Calculations on N on O's site next to Ta on Hf's site in HfZrO4 (space group Pc) (polar orthorhombic phase, Hf and Zr in alternate (001) planes, charge +1, spin 1/2, on the O site with 2 Hf and 1 Zr at a mean 2.11 Å, about C1 symmetry, nucleus: O with 1 Ta at 2.15 Å, 2 Zr at 2.17 to 2.31 Å, 1 Hf at 2.18 Å and 1 O at 2.46 Å, 2.63 Å from the atom with the most spin) with r2SCAN on HSE06 geometries (remark: this charge is never the stable one) yield a ¹⁷O quadrupolar coupling constant CQ of -2.59 MHz and an integrated spin magnetization in the atom's Voronoi volume of 0.046 electrons.
Calculations on the Zn-vacancy pair (Zn_Al–V_Al) in α-alumina (charge -1, spin 3/2, about C1 symmetry, nucleus: O with 4 Al at 1.86 to 2.07 Å, 2.28 Å from the atom with the most spin) with r2SCAN on HSE06 geometries (remark: the ground state is unsure) yield a ¹⁷O quadrupolar coupling constant CQ of 3.25 MHz and an integrated spin magnetization in the atom's Voronoi volume of 0.143 electrons.
With r2SCAN on HSE06 geometries, we obtain for the Ti-Zr pair (Ti_Hf–Zr_Hf) in monoclinic hafnium oxide (charge -2, spin 1, about C1 symmetry, nucleus: O with 3 Hf at 2.09 to 2.21 Å and 1 Ti at 2.26 Å, 2.26 Å from the atom with the most spin) a ¹⁷O quadrupolar coupling constant CQ of 0.39 MHz and an integrated spin magnetization in the atom's Voronoi volume of 0.038 electrons.
Calculations on a substitutional vanadium impurity at the Hf site in zircon-type hafnium silicate (charge -1, spin 1, about Cs symmetry, nucleus: O with 1 Si at 1.62 Å, 1 Hf at 2.10 Å and 1 V at 2.28 Å, 2.28 Å from the atom with the most spin) with PBEsol on HSE06 geometries (remark: the sign means little, as η is near 1) yield a ¹⁷O quadrupolar coupling constant CQ of 2.84 MHz.
Calculations on a substitutional Re impurity at the Mg site in magnesium oxide (MgO) (charge +3, spin 1, about D4h symmetry, nucleus: O with 1 Re at 2.02 Å and 5 Mg at 2.16 to 2.26 Å, 2.02 Å from the atom with the most spin, mean of 2 alike) with r2SCAN on HSE06 geometries yield a ¹⁷O quadrupolar coupling constant CQ of -3.47 MHz and an integrated spin magnetization in the atom's Voronoi volume of 0.125 electrons.
With r2SCAN on HSE06 geometries, we obtain for S on O's site in rutile SnO2 (space group P42/mnm) (charge +1, spin 1/2, about C2v symmetry, nucleus: O with 3 Sn at 2.06 to 2.08 Å, 2.98 Å from the atom with the most spin, mean of 4 alike) (remark: this charge is never the stable one) a ¹⁷O quadrupolar coupling constant CQ of 5.93 MHz and an integrated spin magnetization in the atom's Voronoi volume of 0.038 electrons.
With r2SCAN on HSE06 geometries, we obtain for Ir on Ti's site in rutile TiO2 (space group P42/mnm) (charge +2, spin 3/2, about D2h symmetry, nucleus: O with 1 Ir at 1.90 Å and 2 Ti at 2.06 Å, 1.9 Å from the atom with the most spin, mean of 4 alike) a ¹⁷O quadrupolar coupling constant CQ of -3.69 MHz and an integrated spin magnetization in the atom's Voronoi volume of 0.261 electrons.
With r2SCAN on HSE06 geometries, we obtain for the C-Si pair (C_O–Si_Ga) in β-gallium oxide (charge 0, spin 1/2, on the Ga site with 4 O at a mean 1.84 Å and the O site with 3 Ga at a mean 1.87 Å, about C1 symmetry, nucleus: O with 3 Ga at 1.85 to 1.93 Å, 2.76 Å from the atom with the most spin) a ¹⁷O quadrupolar coupling constant CQ of 6.34 MHz and an integrated spin magnetization in the atom's Voronoi volume of 0.050 electrons.
Calculations on P on Si's site next to Zr on Si's site in α-quartz SiO2 (space group P3221) (charge 0, spin 1/2, about C1 symmetry, nucleus: O with 1 P at 1.58 Å and 1 Zr at 1.99 Å, 1.58 Å from the atom with the most spin) with r2SCAN on HSE06 geometries (remark: this charge is never the stable one) yield a ¹⁷O quadrupolar coupling constant CQ of -5.18 MHz and an integrated spin magnetization in the atom's Voronoi volume of 0.017 electrons.
With r2SCAN on HSE06 geometries, we obtain for Co on Y's site in cubic Y2O3 (space group Ia-3) (charge -2, spin 1, on the Y site with 6 O at a mean 2.28 Å, about C1 symmetry, nucleus: O with 1 Co at 2.09 Å and 3 Y at 2.22 to 2.29 Å, 2.09 Å from the atom with the most spin) a ¹⁷O quadrupolar coupling constant CQ of -2.16 MHz and an integrated spin magnetization in the atom's Voronoi volume of 0.023 electrons.
With r2SCAN on HSE06 geometries, we obtain for a substitutional Tc impurity at the Ge site in rutile germanium dioxide (space group No. 136) (charge 0, spin 3/2, about D2h symmetry, nucleus: O with 3 Ge at 1.88 to 1.91 Å, 3.93 Å from the atom with the most spin, mean of 8 alike) a ¹⁷O quadrupolar coupling constant CQ of 7.82 MHz and an integrated spin magnetization in the atom's Voronoi volume of 0.003 electrons.
With r2SCAN on HSE06 geometries, we obtain for a substitutional Ru impurity at the In site in cubic indium oxide (charge +1, spin 1, on the In site with 6 O at a mean 2.18 Å, about Ci symmetry, nucleus: O with 1 Ru at 2.05 Å and 3 In at 2.19 to 2.25 Å, 2.05 Å from the atom with the most spin, mean of 2 alike) a ¹⁷O quadrupolar coupling constant CQ of -3.24 MHz and an integrated spin magnetization in the atom's Voronoi volume of 0.026 electrons.
With r2SCAN on HSE06 geometries, we obtain for the N-N pair (N_O–N_O) in IGZO (InGaZnO4) (space group No. 10) (Ga and Zn ordered in rows, charge -1, spin 1/2, on the O site with 2 Ga and 2 Zn at a mean 2.03 Å and the O site with 2 Ga and 2 Zn at a mean 2.03 Å, about C1 symmetry, nucleus: O with 2 Ga at 1.87 to 2.19 Å and 2 Zn at 1.97 Å, 2.77 Å from the atom with the most spin) (remark: the sign means little, as η is near 1) a ¹⁷O quadrupolar coupling constant CQ of -2.70 MHz.
Calculations on the Nb-vacancy pair (Nb_Zr–V_O) in monoclinic zirconia (charge 0, spin 1/2, on the O site with 4 Zr at a mean 2.21 Å, about C1 symmetry, nucleus: O with 1 Nb at 2.17 Å and 3 Zr at 2.19 to 2.22 Å, 2.17 Å from the atom with the most spin) with r2SCAN on HSE06 geometries yield a ¹⁷O quadrupolar coupling constant CQ of 1.07 MHz and an integrated spin magnetization in the atom's Voronoi volume of 0.027 electrons.
Calculations on a substitutional Zn impurity at the La site in hexagonal lanthanum oxide (charge -2, spin 1/2, about Cs symmetry, nucleus: O with 5 La at 2.38 to 2.90 Å, 3.13 Å from the atom with the most spin, mean of 3 alike) with r2SCAN on HSE06 geometries (remark: this charge is never the stable one) yield a ¹⁷O quadrupolar coupling constant CQ of 1.29 MHz and an integrated spin magnetization in the atom's Voronoi volume of 0.043 electrons.